Simulation summary

crystal, case, theory, ground-state spin multiplicity
gaseous MoCp2Cl, -, ωB97M-V//ωB97X-D3(BJ), 2
gaseous Mo(C2Me2)(CO)5⁻, "in loosely held pieces, anion of: (2-butyne)pentacarbonylmolybdenum", ωB97M-V//ωB97X-D3(BJ), 2
gaseous MnEt(CO)4⁻, "rearranged, anion of: tetracarbonyl(ethyl)manganese", ωB97M-V//ωB97X-D3(BJ), 2